Simulation summary

We ran SevenNet-l3i5 (machine-learned potential) on CoSbS [P213] and found that its heat of formation is -0.4 eV/atom.
When the (100) surface of WGeSi [I4mm] (4.9 Å film) is calculated with PET-OMat-S (machine-learned potential), the surface energy σ is 2.0 J/m^2.
We ran PBEsol on a (111) thin film of copper (Cu) (~10 Å thick, outermost Cu replaced by Au) (remark: doubtful) and found that its WF is 5.0 eV.
When the (110) AlMn2Ta surface [Fm-3m, #225] (film 8.4 angstroms in thickness) is calculated with PBE, the near-Fermi-level density of states (DOS, window half-width ≈ 0.2 eV) is 0.843 states/eV per atom, the spin polarization near E_F is -26.70 % and the largest local spin magnetic moment μ_spin is 2.828 μ_B.
We ran PET-OMAD-S (machine-learned potential) on the (11-20) In3NPSb surface [P3m1, #156] (film 4.0 angstroms in thickness) and found that its surface energy σ is 0.3 J/m^2.
When the (110) fluorite-type platinum dialuminide surface (film 16.8 angstroms in thickness) is calculated with MEAM (force field), the surface energy σ is 0.8 J/m^2.
We ran r2SCAN on a neutral indium-on-zinc antisite (In_{Zn}) in defect chalcopyrite zinc indium selenide (in-plane strain: -1% biaxial, plane: (001), cell size: 35 atoms, μ_i = μ_i(pure element)) (remark: doubtful: it includes the strain energy of another functional's geometry) and found that its energy of formation is 1.4 eV.
When the (11-20) Mo2Fe surface [P-3m1, #164] (film 10.9 angstroms in thickness) is calculated with PBE (remark: doubtful: it includes the strain energy of another functional's geometry), the surface energy σ is 2.5 J/m^2.
When lead on the aluminum site (Pb_{Al}) (site 1 of 4) in Al4BAs4Sb [P1, #1] (site fraction 1/12) is calculated with PBEsol, the calculated E_LUMO − E_HOMO is 0.000 eV.
When the (010) face of tantalum pentoxide (Ta2O5) [Pmmn, #59] (film 19.7 angstroms in thickness) is calculated with PBE0@PBE, the electron affinity χ is 3.7 eV. Experimentally, Ta2O5 (phase not stated) has an electron affinity of 3.2 eV.
We ran HSE06@PBE on ordered Ga0.6Al0.4P0.8As0.2 [Cm, #8] and found that its calculated E_g is 2.1 eV.
When Cu substituting for Zn (site 1 of 2) in MgZnO2 [P3m1] (1 in 8) is calculated with PBE+D3(BJ), the total magnetization of the cell is 1 μ_B and the largest local spin magnetic moment μ_spin is 0.559 μ_B.
We ran r2SCAN on ordered CsBr0.5Cl0.5 [Fm-3m, #225] and found that its arithmetic mean of the Voigt and Reuss shear moduli is 9.37 GPa, its E_VRH is 23.75 GPa, its maximum zone-centre vibrational frequency of the computational cell is 99.96 cm-1, its excess enthalpy over a mechanical mixture of Pm-3m CsBr and Pm-3m CsCl is 8.089 meV per atom, its Poisson's ratio ν_H in the Hill approximation is 0.267 and its polycrystalline longitudinal elastic wave velocity v_l is 2.664 km s⁻¹.
When a neutral missing silicon atom (V_{Si}) in SiGe2N4 [P21/m, #11] (28-atom host supercell) is calculated with PBE+D3(BJ), the total magnetization of the cell is 4 μ_B and the largest local spin magnetic moment μ_spin is 0.350 μ_B.
When a nanosheet of CrMoO5S [Pm, #6] (1 layer thick) is calculated with PBE+D3(BJ) (remark: doubtful), the electron affinity χ is 6.5 eV.
We ran PBEsol on the (100) surface of RuAl2 [I4/mmm] (6.3 Å film) and found that its WF is 4.4 eV.